1. Sn2Zr2SbTe(001) (P4/nmm, #129): DFT-r2SCAN γ_surf 0.36 J/m^2
2. Fe9O10 (P-1), (001) surface: r²SCAN+U γ_surf 0.14 J/m^2
3. GaTl3Te4(321) (I-42m, #121): r²SCAN+rVV10 γ_surf 0.37 J/m^2
4. Ag3Sc(101) (I4/mmm, #139): DFT-r2SCAN γ_surf 1.32 J/m^2
5. TaMnFeSi (F-43m), (110) surface, no spin: DFT-r2SCAN γ_surf 2.98 J/m^2
6. TaIr8 (I4/mmm), (411) surface: DFT-r2SCAN γ_surf 2.86 J/m^2
7. GaKAs2O7(1-10) (P-1, #2): DFT-r2SCAN (remark: perhaps lowered by a distortion) γ_surf 0.62 J/m^2
8. Sr2HfTiO6 (P21/c), (211) surface: DFT-r2SCAN γ_surf 1.35 J/m^2
9. Pd3LaSe4(210) (Pm-3n, #223): DFT-r2SCAN γ_surf 0.77 J/m^2
10. NbTl3S4(100) (Fdd2, #43): r²SCAN+rVV10 (remark: perhaps lowered by a distortion) γ_surf 0.29 J/m^2
11. MoO3(001) (P4/nmm, #129): DFT-r2SCAN γ_surf 0.20 J/m^2
12. L21 GaTaCo2(111): DFT-r2SCAN γ_surf 2.83 J/m^2
13. Mo2Zr3Si3C(0001) (P6_3/mcm, #193): DFT-r2SCAN γ_surf 2.29 J/m^2
14. HfTiSiN4 (P4122), (210) surface: DFT-r2SCAN γ_surf 1.72 J/m^2
15. HgCu2SiTe3Se(11-1) (Cm, #8): r²SCAN+rVV10 γ_surf 0.49 J/m^2
16. PbZnZr(11-20) (P6_3/mmc, #194): DFT-r2SCAN γ_surf 0.56 J/m^2
17. Hg30Be8SnTcSe40 (P1), (100) surface: r²SCAN+rVV10 γ_surf 0.39 J/m^2
18. Tb2BaS4(100) (Pnma, #62): DFT-r2SCAN γ_surf 0.65 J/m^2
19. Ag24OS7Br8(001) (P-1, #2): DFT-r2SCAN γ_surf 0.17 J/m^2
20. marcasite-type RuSb2 (Pnnm), (101) surface: DFT-r2SCAN γ_surf 1.14 J/m^2
21. cubic perovskite NbSrO3(210): DFT-r2SCAN γ_surf 1.41 J/m^2
22. Cu8P2S5 (Cm), (001) surface: DFT-r2SCAN γ_surf 0.17 J/m^2
23. AlPt2Ge(100) (P2_1/c, #14): DFT-PBEsol γ_surf 1.26 J/m^2
24. Sc4Ge3(411) (I-43d, #220): DFT-r2SCAN γ_surf 1.55 J/m^2